Computed values

formula, case, theory, remark, bond length averaged over the stretching bonds [Å]
α-cristobalite SiO2(101) surface with 4.9 single silanol groups per nm², "band of the O-H stretch of weakly hydrogen-bonded OH bonded to Si (the highest in wavenumber of 3 such; one mode per cell) at the reacting site after the step Hf-O-H* + TiCl4 → Hf-O-TiCl3* + HCl (earlier: HfCl4 binds at O-H and loses Cl as HCl, then H2O replaces the grafted group's Cl with OH, releasing HCl (three times)), 1.6 nm² cell", rev-vdW-DF2, the product may have lower forms, 0.976